First-principles data

Al(N,N'-dimethylacetamidinate)(C<sub>2</sub>H<sub>5</sub>)<sub>2</sub> on Al-terminated RuAl(100), Me-amd: N,N'-dimethylacetamidinate / detailed balance with unit sticking on optB88-vdW//rev-vdW-DF2 (remark: the same calculation in rev-vdW-DF2 missed its lab check on binding energies) / log10 of the desorption rate constant in s⁻¹ (200 °C) 1.7
Al(acac)I2 adsorbed on Ni<sub>2</sub>Al<sub>3</sub>(10-11) with Al termination, acac: acetylacetonate / detailed balance with unit sticking on r²SCAN+rVV10//rev-vdW-DF2 (remark: the same calculation in rev-vdW-DF2 missed its lab check on binding energies; some starts fell apart, so it may be short-lived) / log10 of the desorption rate constant in s⁻¹ (200 °C) -12.8 / log10 of the desorption rate constant in s⁻¹ (300 °C) -7.1 / log10 of the desorption rate constant in s⁻¹ (400 °C) -3.1